KTlCd₂Cl₆ (C2/c, No. 15) / r²SCAN+rVV10 / mean atoms-in-molecules (AIM) basin volume for K 20.8 Å^3 / mean atoms-in-molecules (AIM) basin volume for Tl 28.2 Å^3 / mean atoms-in-molecules (AIM) basin volume for Cd 18.2 Å^3 / mean atoms-in-molecules (AIM) basin volume for Cl 31.1 Å^3
Zr₅CoSb₃ (P6₃/mcm, No. 193) / r2SCAN (remark: With all its spins parallel, the crystal lies 7.2 meV per spin above this order in r2SCAN, which is far less than in the model. So its spins don't follow the model, and none of these values can be relied on) / site-averaged Co spin moment (incl. induced contributions) 1.27 μB
Na₂LiScBr₆ (R3, No. 146) / r²SCAN+rVV10 / energy above the hull (EAH) 23 meV atom⁻¹ / atomisation energy per atom 3.53 eV per atom / ρ_calc 3.57 g cm⁻³
Mg₃(AsO₄)₂ (Cmce, No. 64) / r2SCAN / electron mass parallel to the b-axis 0.39 m_e / effective electron mass in the c direction 0.43 m_e / electron mass parallel to the a-axis 0.44 m_e